Simulation summary

Crystal & Symmetry & System & Method & Result \\
\hline
(0001) Mg4PdPt2Ag surface & R-3m & terminated by Ag over Mg and, on the other side, terminated by Mg over Pt & r²SCAN & γ_avg 1.18 J/m^2; mean surface stress (f_xx + f_yy)/2 (tension positive) 1.3 N/m \\
ZnIn2SnAs4 & I-42m & (101) surface, ending in half a plane of Zn over As & r2SCAN+rVV10 & γ_avg 0.90 J/m^2; occupied surface-state energy relative to the VBM 0.40 eV; mean surface stress (f_xx + f_yy)/2 (tension positive) 0.2 N/m \\
(111) GdCu2O4 surface & C2/c & terminated by Cu over O and, on the other side, terminated by O over O and GdO & r²SCAN & γ_avg 1.28 J/m^2; occupied surface-state energy relative to the VBM 0.28 eV; mean surface stress (f_xx + f_yy)/2 (tension positive) 1.1 N/m \\
Cu2ZnSnTe2Se2 & C2 & (110) surface, ending in half a plane of Zn over Se and, on the other side, ending in half a plane of Zn over Te & r2SCAN+rVV10 & γ_avg 0.60 J/m^2; mean surface stress (f_xx + f_yy)/2 (tension positive) -0.1 N/m \\
(11-1) Cu2Ga2SeS3 surface & C2 & terminated by CuGaSeS over GaS2 and, on the other side, terminated by Cu over GaS2 & r²SCAN & γ_avg 0.51 J/m^2; mean surface stress (f_xx + f_yy)/2 (tension positive) 0.4 N/m \\
(0001) La6NiGa2 surface & P-62m & terminated by La3Ga2 over La3Ni and, on the other side, terminated by La3Ni over La3Ga2 & r²SCAN & γ_avg 0.82 J/m^2; mean surface stress (f_xx + f_yy)/2 (tension positive) 0.9 N/m \\
(11-20) C8H2Mn2O6 surface & R-3 & terminated by Mn over O and, on the other side, terminated by MnO over O & r2SCAN+rVV10 & γ_avg 0.31 J/m^2; occupied surface-state energy relative to the VBM 0.19 eV; unoccupied surface-state position below the conduction band edge 0.16 eV; mean surface stress (f_xx + f_yy)/2 (tension positive) 0.2 N/m \\
(110) Mn3AlC surface & Pm-3m & terminated by 2 Mn over MnAlC and, on the other side, terminated by MnAlC over 2 Mn & r²SCAN & γ_avg 2.12 J/m^2; mean surface stress (f_xx + f_yy)/2 (tension positive) 1.6 N/m \\
(100) LaV2Al20 surface & Fd-3m & terminated by 4 Al over Al and, on the other side, terminated by 2 Al over LaAl4 & r²SCAN & γ_avg 1.20 J/m^2; mean surface stress (f_xx + f_yy)/2 (tension positive) 2.4 N/m \\
(100) Sc5Sb3 surface & Pnma & terminated by 2 Sb over Sc and, on the other side, terminated by 2 Sc over Sb & r²SCAN & γ_avg 1.04 J/m^2; mean surface stress (f_xx + f_yy)/2 (tension positive) 0.9 N/m \\
(100) L12 Zr3In surface & - & terminated by ZrIn over 2 Zr and, on the other side, terminated by 2 Zr over ZrIn & r²SCAN & γ_avg 1.71 J/m^2; mean surface stress (f_xx + f_yy)/2 (tension positive) 2.2 N/m \\
Ti2Ru3As2 & R3m & (0001) surface, ending in As over Ru and, on the other side, ending in Ti over Ru and As & r²SCAN & γ_avg 1.60 J/m^2; mean surface stress (f_xx + f_yy)/2 (tension positive) -0.6 N/m \\
(010) Sc6SeS5 surface & C2/m & terminated by Sc2SeS over Sc2S2 and, on the other side, terminated by Sc2S2 over Sc2S2 & r²SCAN & γ_avg 1.00 J/m^2; mean surface stress (f_xx + f_yy)/2 (tension positive) 1.3 N/m \\
(100) YbMn4Al8 surface & I4/mmm & terminated by YbAl4 over Al and, on the other side, terminated by Al over Al and 4 Mn & r²SCAN & γ_avg 1.52 J/m^2; mean surface stress (f_xx + f_yy)/2 (tension positive) 0.1 N/m \\
(111) La3SbSe6 surface & Cmc2_1 & terminated by La over Se and, on the other side, terminated by Sb over 2 Se & r2SCAN+rVV10 & γ_avg 0.48 J/m^2; mean surface stress (f_xx + f_yy)/2 (tension positive) 0.4 N/m \\
Ba3Zn4Si2 & C2/m & (100) surface, ending in Ba over Zn and Si and, on the other side, ending in Zn over Si & r²SCAN & γ_avg 0.71 J/m^2; mean surface stress (f_xx + f_yy)/2 (tension positive) 0.1 N/m \\
(10-11) BaPt5 surface & P6/mmm & terminated by a half-occupied layer of Pt over Pt and Pt and, on the other side, terminated by a half-occupied layer of Pt over BaPt2 & r²SCAN & γ_avg 1.62 J/m^2; mean surface stress (f_xx + f_yy)/2 (tension positive) 1.7 N/m \\
(11-21) CaCdSn surface & P-62m & terminated by 2 Sn over 2 Ca and, on the other side, terminated by CdSn over Ca & r²SCAN & γ_avg 0.72 J/m^2; mean surface stress (f_xx + f_yy)/2 (tension positive) 0.7 N/m \\
CdInPSe & R3m & (10-11) surface, ending in Se over In and, on the other side, ending in Cd over P & r2SCAN+rVV10 & γ_avg 0.90 J/m^2; mean surface stress (f_xx + f_yy)/2 (tension positive) 0.3 N/m \\
CuCo2S4 & Fd-3m & (110) surface, ending in S over Co and, on the other side, ending in CuCoS2 over S & r²SCAN & γ_avg 1.03 J/m^2; mean surface stress (f_xx + f_yy)/2 (tension positive) 0.6 N/m \\
(110) FeBe5 surface & F-43m & terminated by 2 Be over FeBe3 and, on the other side, terminated by FeBe3 over 2 Be & r²SCAN & γ_avg 2.24 J/m^2; mean surface stress (f_xx + f_yy)/2 (tension positive) 1.6 N/m \\
(111) ScMg2Ag surface & F-43m & terminated by Sc over Ag and, on the other side, terminated by Mg over Mg and Ag & r²SCAN & γ_avg 1.25 J/m^2; mean surface stress (f_xx + f_yy)/2 (tension positive) 1.2 N/m \\
(101) In2SeS2 surface & I4_1md & terminated by a half-occupied layer of In over Se and, on the other side, terminated by a half-occupied layer of In over 3 S & r2SCAN+rVV10 & γ_avg 0.59 J/m^2; mean surface stress (f_xx + f_yy)/2 (tension positive) 0.2 N/m \\
(100) Zn2TeSe surface & P-4m2 & terminated by ZnTe over ZnSe and, on the other side, terminated by ZnSe over ZnTe & r2SCAN+rVV10 & γ_avg 0.46 J/m^2; mean surface stress (f_xx + f_yy)/2 (tension positive) 0.4 N/m \\